First-principles data

Al(CH3)3 adsorbed on Mo(110) precovered with 2.3 (Cp) per nm² (1.75 nm² cell) was studied in optB88-vdW//rev-vdW-DF2 (remark: the same calculation in rev-vdW-DF2 missed its lab check on clean surfaces; an adsorbed state may be short-lived; it may split as it lands), where its E_ads (negative if bound) equals -1.62 eV. WF6 on hydroxylated MgO(111) with a bridging-OH density of 13.1 per nm² (coverage 1.09 per nm², intact) was studied in RPBE-D3//r²SCAN+rVV10 (remark: not checked against measurements; at best metastable, as a reacted form is lower in r2SCAN+rVV10; a bond of the surface opens), where its adsorption energy E_ads (negative = exothermic) equals -1.52 eV. ZnEt2 adsorbed on amorphous Si3N4 with 4.3 F and 4.3 NH per nm² (coverage 0.86 per nm², intact) was studied in RPBE-D3//r²SCAN+rVV10 (remark: not checked against measurements; one small patch, and a learned potential made the glass; the surface is metastable, as it has a lower form), where its adsorption energy E_ads (negative = exothermic) equals -0.73 eV. Hf(NMe2)4 adsorbed on bare anatase TiO2(001) (coverage 0.78 per nm², intact) was studied in r²SCAN+rVV10 (remark: not checked against measurements; the real surface's reconstruction is left out; the surface is metastable, as it has a lower form; at best metastable, as a reacted form is lower in r2SCAN+rVV10; a bond of the surface opens), where its adsorption energy E_ads (negative = exothermic) equals -4.76 eV. CH3CH2OH(ads) on O-precovered Ru(0001) with an O areal density of 9.8 × 10^14 cm⁻² (1.02 nm² cell) was studied in optB88-vdW//rev-vdW-DF2 (remark: the same calculation in rev-vdW-DF2 missed its lab check on clean surfaces), where its E_ads (negative if bound) equals -1.25 eV and its ΔΔE_ads vs. clean surface (positive = weaker binding) equals -0.37 eV. Within r²SCAN+rVV10//rev-vdW-DF2, adsorbed Al(N(CH3)2)Cl2 on the Al-terminated (100) facet of NiAl (remark: the same calculation in rev-vdW-DF2 missed its lab check) is found to have an E_ads (negative if bound) of -3.28 eV and an energy of formation from Al(s), CH4(g), NH3(g), HCl(g) and H2(g) of -3.66 eV. Within r²SCAN+rVV10//rev-vdW-DF2, HI* on Ir(111) at an EtCp precoverage of 1.9 nm⁻² (1.61 nm² cell) (remark: the same calculation in rev-vdW-DF2 missed its lab check on clean surfaces) is found to have an E_ads (negative if bound) of -0.51 eV. AlI3 adsorbed on Al-terminated θ-CuAl2(001) precovered with 1.1 iPr-amd per nm² (1.83 nm² cell, iPr-amd: N,N'-diisopropylacetamidinate) was studied in RPBE//rev-vdW-DF2 (remark: the same calculation in rev-vdW-DF2 missed its lab check on clean surfaces; the surface itself rearranges), where its E_ads (negative if bound) equals -0.92 eV.